compound, space group, method, electronic DOS in a window of about ±0.2 eV centered on the Fermi energy [states/eV per atom], average v_F [10⁵ m/s]
TaAl intermetallic, "P21/m, #11", SCAN+rVV10, 0.453, 4.532